First-principles data

r2SCAN predicts that Ti2VGa in P42/mmc has a Ti 3d orbital occupancy per atom of 2.9, a barycentre of the filled part of the Ti 3d band referenced to the Fermi energy of -1.36 eV, a V 3d orbital occupancy per atom of 3.9, a barycentre of the filled part of the V 3d band referenced to the Fermi energy of -1.39 eV, a Ga 4s orbital occupancy per atom of 1.2 and a barycentre of the filled part of the Ga 4s band referenced to the Fermi energy of -7.05 eV.